Crystal & Case & Functional & Remark & Emission FWHM at 0 K for electron capture in charge state -1 [eV] \\
\hline
monoclinic hafnia & copper atom occupying a hafnium lattice site (Cu_{Hf}), N↑ − N↓ equivalent to 2 μB at q = -1 and 1 μB at q = -2, higher-lying local minimum at q = -1 & DD-r2SCAN & such values missed their lab check & 0.57 \\